{"formula": "YNi4P2", "sg": "P42/mnm, tetragonal", "case": "r2SCAN-relaxed structure", "xc": "r²SCAN + Boltzmann transport with a constant mean free path", "remark": "not checked against measurements", "transverse Lorentz-force magnetoresistance Δρ/ρ (mean over three axes, B × MFP = 100 T nm) [%]": 3.4, "transverse Lorentz-force magnetoresistance Δρ/ρ (mean over three axes, B × MFP = 1000 T nm) [%]": 65, "longitudinal Lorentz-force magnetoresistance Δρ/ρ0 (three-axis mean, B × mean free path = 100 T nm) [%]": 1.5, "longitudinal Lorentz-force magnetoresistance Δρ/ρ0 (three-axis mean, B × mean free path = 1000 T nm) [%]": 24}
{"formula": "SiH2Cl2(ads) on clean Ta(110)", "case": "coverage 0.81 per nm², reacted: split into SiH (on Ta), H (on Ta) and 2 × Cl (on Ta), 1 Si-H and 2 Si-Cl bonds opened", "xc": "r²SCAN+rVV10", "remark": "this method missed its lab check", "reactive adsorption energy relative to the gas-phase molecule (negative = exothermic) [eV]": -6.51}
{"formula": "amorphous In-Ga-Zn oxide (In:Ga:Zn = 1:3:2)", "case": "Ga atom (with a share of the trapped electrons; neighbours O at 1.86, 1.87 and 1.89 Å; nearest metal Ga at 2.40 Å; 2.95 Å from the defect) at interstitial H (charge -1; as a hydroxyl; nearest metals Zn at 2.6 Å, In at 2.6 Å, In at 2.7 Å, Ga at 3.0 Å and Ga at 3.1 Å)", "xc": "LAK on r²SCAN geometries", "remark": "such values missed their lab check; a learned potential made the glass; metals trap two of the electrons, and in HSE06 such forms are almost never as stable as charge +1", "⁷¹Ga quadrupole coupling C_Q (eQV_zz/h) [MHz]": -18.3, "quadrupolar asymmetry parameter ηQ": 0.55}
{"formula": "aqueous reaction with reactants HF and GeHF2(SiH3) and products GeF3(SiH3) and H2", "case": "undissociated solutes at 1 mol L⁻¹ in pure water, no explicit solvent molecules", "xc": "ωB97M-V/SMD//B3LYP-D4", "remark": "checked against only a few measurements; the continuum hydrates HF too weakly", "ΔG at 25 °C [kJ/mol]": -42.7, "electronic reaction energy [kJ/mol]": -38.9}
{"formula": "a stack of α-In2Se3 (fourfold side down), α-In2Se3 (fourfold side up) and α-In2Se3 (fourfold side down) (bottom to top) in AbBcA BcAaB AbBcA stacking", "case": "sites lettered from the bottom, anions in capitals", "xc": "rev-vdW-DF2", "remark": "not checked against measurements", "absolute VBM position (referenced to the vacuum above) [eV]": -6.397, "CB edge position vs. top vacuum level [eV]": -6.075}
{"formula": "polar orthorhombic (Pca21) Hf0.5Zr0.5O2 with Y on 6.25% of the cation sites and F on 3.12% of the anion sites", "case": "stress-free, one quasi-random Hf15Zr15Y2O62F2 cell", "xc": "DFT-LDA", "remark": "not checked against measurements", "Hill-averaged bulk modulus [GPa]": 226, "modulus of rigidity (Hill average) [GPa]": 110}
{"formula": "BH2(ad) on a Ru(0001) slab preloaded with 2.5 acac ligands per nm²", "case": "1.59 nm² cell, acac: acetylacetonate", "xc": "RPBE//rev-vdW-DF2", "remark": "the same calculation in rev-vdW-DF2 missed its lab check on clean surfaces", "formation energy relative to BH3(g) and H2(g) [eV]": -1.52}
{"formula": "N on O's site in amorphous In-Zn oxide (In:Zn = 1:2)", "case": "at an O site originally bonded to Zn at 2.00 Å, In at 2.08 Å, Zn at 2.09 Å, In at 2.09 Å", "xc": "HISS", "remark": "a learned potential made the glass; not checked against measurements, and a related check on crystals missed; a single hole may be bound too weakly; one site in one model; may include the glass's own relaxation; includes a lasting rearrangement of the glass", "trap depth Ec − Et (+/0) [eV]": 0.58, "trap depth Ec − Et (0/-) [eV]": 0.93, "trap level Et − Ev (+/0) [eV]": 2.41, "trap level Et − Ev (0/-) [eV]": 2.06}
{"formula": "cubic diamond (carbon)", "case": "substitutional silver atom (Ag_C), Δμi = 0 for all elements, relative to the elemental phases", "xc": "HSE06 hybrid DFT", "remark": "not checked against measurements", "E_form (EF at midgap) [eV]": 14.88, "most stable charge state with the Fermi level at midgap [e]": 0.00, "ΔEf(q = +2) with the Fermi energy at the VBM [eV]": 13.08, "ΔEf(q = +1) with the Fermi energy at the VBM [eV]": 13.46, "ΔEf(q = 0) with the Fermi energy at the VBM [eV]": 14.88, "ΔEf(q = -1) with the Fermi energy at the VBM [eV]": 18.25}
{"formula": "bare C54-TiSi2(001)", "case": "surface Ti atom (bonded to 8 Si, and to O of the adsorbate; level with the adsorbate-free surface's top heavy atom) beside intact adsorbed MeOH, coverage 0.64 per nm²", "xc": "PBEsol ΔSCF on r²SCAN+rVV10 geometries", "remark": "its lab check passed, but had no case like this; the thin slab distorts; the surface is metastable, as it has a lower form", "Ti 2p3/2 relative binding energy (substrate line set to zero) [eV]": 0.62}
{"formula": "clean Ge(001)-(2×1)", "case": "reaction SiH4(g) → SiH3* + H* (dissociative adsorption) at the two atoms of one dimer (bare Ge and bare Ge), 2.56 nm² supercell", "xc": "rev-vdW-DF2//r²SCAN+rVV10", "remark": "r2SCAN+rVV10 missed its lab check on barriers", "Ea from the adsorbed state [eV]": 0.68, "apparent barrier referenced to separated reactants [eV]": 0.40, "ΔE‡_rev [eV]": 1.56, "Ea,overall (largest energy increase from any state to a later one) [eV]": 0.68}
{"formula": "Ir (iridium)", "sg": "Fm-3m, cubic", "case": "interstitial hydrogen (H_i) diffusion", "xc": "RPBE on rescaled r²SCAN geometries", "remark": "the same calculation in r2SCAN missed its lab check on activation energies", "migration barrier for 3D diffusion without ZPE correction [eV]": 0.33, "activation energy for three-dimensional migration including r2SCAN zero-point energy [eV]": 0.45}
{"formula": "dissociation of adsorbed CH3C(O)2CHC(CH3)O into adsorbed acetylacetonate and adsorbed O on Cu(111)", "case": "acac: acetylacetonate", "xc": "RPBE//rev-vdW-DF2", "remark": "not checked against measurements", "reaction energy E_rxn, non-interacting separate adsorbates [eV]": -0.60}
{"formula": "InGaZnO4 (amorphous)", "case": "O vacancy (charge +1; the missing O was bonded to 2 Ga and 2 Zn; nearest metals Ga at 1.6 Å, Zn at 1.9 Å, Zn at 2.4 Å, Ga at 2.4 Å and Zn at 3.5 Å)", "xc": "HSE06 on r²SCAN geometries", "remark": "not checked against measurements; a learned potential made the glass; this form is never the stable one in HSE06", "rms EPR linewidth ΔB_rms (whole pattern, In, Ga and H hyperfine structure) [mT]": 46.6, "standard deviation σ of the entire In, Ga and H hyperfine pattern in ESR after removing the nucleus with the largest contribution [mT]": 3.4, "PR_spin (fraction of cell, ≈170 atoms)": 0.044}
{"formula": "interstitial C near the interface of SiO2 on 4H-SiC(11-20)", "case": "0.9 Å into the amorphous SiO2 from interface 1, bonded to 1 C + 1 O at charge +2, bonded to 1 O at charge -2, Fermi level at the VBM of 4H-SiC, against graphite", "xc": "HSE06 hybrid DFT", "remark": "one site in one model; includes a wider rearrangement of the stack; not checked against measurements", "ΔEf, charge state +1 [eV]": 1.21}
{"formula": "a Ge dangling bond (backed by two Si and one Ge) with added H near the interface of SiO2 on relaxed Si0.5Ge0.5(001)", "case": "1.4 Å into the Si0.5Ge0.5 from interface 1", "xc": "r2SCAN meta-GGA", "remark": "one site in one model; shallow levels aren't counted; a lower structure may be missing", "sole stable charge state within the Si0.5Ge0.5 band gap [e]": 0.00}
{"formula": "aqueous equilibrium [Ce(NH3)(H2O)8]⁴⁺ ⇌ [Ce(NH3)(OH)(H2O)7]³⁺ + H⁺", "xc": "LC-ωPBE-D3(BJ)/SMD//B3LYP-D4 with no outer waters and a literature proton hydration energy", "remark": "the same calculation in ωB97M-V/SMD missed its lab check; the method's mean absolute error on like measurements is 4.1 log units", "negative base-10 logarithm of the acid dissociation constant at 25 °C": -7.6}
{"formula": "Bi_S defect in a free-standing 1T-SnS2 monolayer", "xc": "HSE06 hybrid DFT", "remark": "such values missed their lab check", "trap level Et − Ev (+/0) [eV]": 1.66, "trap depth Ec − Et (+/0) [eV]": 0.86, "defect level ε(+1/0) with respect to the vacuum level [eV]": -5.78, "trap level Et − Ev (0/-) [eV]": 1.68, "trap depth Ec − Et (0/-) [eV]": 0.84, "defect level ε(0/-1) with respect to the vacuum level [eV]": -5.76}
{"formula": "a-SiO2 surface, OH coverage 4.1 nm⁻²", "case": "etch step (*O)SiF3 + HF(g) + HF(g) → *OH + HF(g) + SiF4(g) (HF breaking the last Si-O back bond, with a second HF as the proton's relay; once the site has reacted with 2 HF), 1.45 nm² cell, Si site starting with 1.57, 1.57 and 1.57 Å bonds to F and one 1.59 Å bond to O", "xc": "rev-vdW-DF2//r²SCAN+rVV10", "remark": "r2SCAN+rVV10 missed its lab check on barriers; a higher saddle may lie on the way; a lower path may exist; one patch of a glass that a learned potential made; one site of one small amorphous model; the surface is metastable, as it has a lower form", "Ea from the adsorbed state [eV]": 1.39, "energy of the TS referenced to the separated reactants [eV]": 0.09, "reverse reaction barrier with the products still adsorbed [eV]": 0.67, "max_(i<j) (Ej − Ei) along the reaction path, including desorption [eV]": 1.39}
{"formula": "O vacancy near the amorphous HfO2/amorphous SiO2 interface", "case": "0.8 Å into the amorphous SiO2 from interface 1, total charge 0, reaction: the O vacancy + H2 → 2 H on its cations", "xc": "RPBE", "remark": "one path at one site in one model; the bonds that change differ from those named; may include a change elsewhere in the stack; not checked against measurements", "Ea (forward) [eV]": 2.73, "energy of the transition state relative to the final state [eV]": 2.02, "ΔE = E_final − E_initial [eV]": 0.71}
{"formula": "electron-induced heterolytic dissociation Mo(CO)2(NH3) → Mo(CO)2⁻ + NH3⁺ in the gas phase", "xc": "PBE0-D3(BJ)//ωB97X-D3(BJ)", "remark": "not checked against measurements; a ground state's spin is unsure", "thermochemical onset at 0 K [eV]": 9.98}
{"formula": "gas-phase reaction W(CO)5(N2) → W(CO)4(N2) + CO", "xc": "a collision-limit estimate on ωB97M(2)//PBE0-D3(BJ)", "remark": "not checked against measurements", "upper limit of log10 k∞ (k∞ in s⁻¹) at 200 °C": -2.4, "upper limit of log10 k∞ (k∞ in s⁻¹) at 300 °C": 1.3, "upper limit of log10 k∞ (k∞ in s⁻¹) at 400 °C": 3.8}
{"formula": "[VO3Cl]²⁻ dissolved in water", "case": "tetrahedral, spin multiplicity 1", "xc": "ωB97M-V/SMD//B3LYP-D4 with no outer waters", "q_IAO(V) [e]": 1.26, "intrinsic atomic orbital (IAO) partial charge of the Cl ligand [e]": -0.60, "mean IAO partial charge per oxo oxygen [e]": -0.89}
{"formula": "aqueous reaction of HF with Si(NH2)2F–NHSiH3 (a molecular model of silicon nitride) to cleave the Si–N linkage", "case": "with 2 extra explicit water molecules and 1 M etchant, via an associative route other than the lowest route identified", "xc": "DLPNO-CCSD(T)/CBS//B3LYP-D4 plus ωB97M-V/SMD solvation", "remark": "this method missed its lab check; the vibrations don't confirm a saddle; ωB97M-V's Si-N barriers are far below those from measured etch rates", "Gibbs free energy barrier at 25 °C (largest rise from the reactants or any preceding minimum) [kJ/mol]": 58.0}